DFT results

mitrofanovite Pt3Te4, Mo-for-Pt substitution (next to 3 Pt and 3 Te), 1 out of 12; PBEsol; ΔE_sub: 1.52 eV
CrPd4(001) slab (space group I4/m), thickness t = 7.7 Å; HSE06 (remark: not the ground state; doubtful: it includes the strain energy of another functional's geometry); surface energy γ: 1.40 J/m^2
Hf2Zn3 (space group Cmcm); r2SCAN; ΔE_f: -0.24 eV/atom
Si(100) slab (space group P21/m), 14.2 Å layer with hydrogen surface passivation; HSE06; CBM depth below vacuum: 3.88 eV
RbNdS2 (space group R-3m), (11-20) surface, 4.1 Å film; PBEsol+SOC; surface energy γ: 0.54 J/m^2
CuInSn2 (space group P4/mmm); PBEsol (remark: without LO-TO splitting); maximum zone-center phonon frequency (no LO-TO splitting): 122 1/cm
Ti2Nb(001) slab (space group I4/mmm), thickness t = 4.4 Å; PBEsol; workfunction: 3.34 eV
TaW5Mo6(001) slab (space group Immm), thickness t = 13.4 Å; r2SCAN+SOC; DOS within ~0.2 eV of E_F: 0.578 states/eV per atom
LaYAsSb (space group R3m), neutral Sb on the As site, 28-atom simulation cell, with respect to the elemental phases; PBEsol; E_form: 0.72 eV
Be2SnSiSbAs3 (space group P1); r2SCAN; bulk modulus: 70 GPa
TaCu2 (space group P6/mmm); HSE06; calculated E_g: 0.00 eV
Ba5Ga5Si (space group P-6m2), Sn-for-Si substitution, 1 out of 4; PET-MAD-S 1.6 (machine-learned potential); ΔE_sub: -1.22 eV
Ga6AlP4As3 (space group Imm2), In-for-Ga substitution (site 6 of 6), 1 out of 12; HISS+SOC; calculated largest gap near E_F: 2.230 eV; calculated electronic gap between occupied and empty levels: 2.230 eV
Po2Bi2Se (space group R-3m), neutral Se on the Bi site, 35-atom simulation cell, with respect to the elemental phases; r2SCAN+D3(BJ); E_form: 1.51 eV
Hf4ZnC2Sb (space group P-6m2), neutral Hf vacancy defect (site 1 of 2), 32-atom simulation cell, with respect to the elemental phases; r2SCAN; E_form: 3.48 eV
HfW2RuO8 (space group Cmm2), (010) surface, 3.4 Å film; HSE06; CBM depth below vacuum: 6.22 eV
Ni4Fe4CoPd5 (space group Pm); HSE06; total magnetic moment per atom: 1.43 μ_B/atom
MgTa2O6 (space group P42/mnm), Mn-for-Mg substitution, 1 out of 4; EV93; total spin moment m_s of the cell: 5 Bohr magnetons
Sc2RhGa3 (space group P63/mmc); PBEsol; DOS within ~0.4 eV of E_F: 0.657 states/eV per atom; modulus of rigidity (Hill average): 79.98 GPa; isotropic Young's modulus in the Voigt–Reuss–Hill (VRH) scheme: 197.1 GPa; C11: 203.0 GPa; C12: 69.62 GPa; C13: 78.01 GPa
Co2NiCuAl4 (space group Amm2), In-for-Al substitution (site 1 of 2), 1 out of 16; LDA; DOS within ~0.4 eV of E_F: 0.514 states/eV per atom
Rb3NaAu2Sb2 (space group Pm); PBEsol; calculated E_g: 0.77 eV
NbTeSeI2 (space group C2/m), atomically thin sheet, thickness 1 layer; r2SCAN+D3(BJ); calculated E_g: 1.31 eV
V3Rh7 (space group C2/m), (100) surface, 13.3 Å film; HSEsol (remark: doubtful: it includes the strain energy of another functional's geometry); surface energy γ: 2.95 J/m^2
BaScSn (space group P4/nmm), (100) surface, 9.9 Å film; HSE06; DOS within ~0.2 eV of E_F: 0.889 states/eV per atom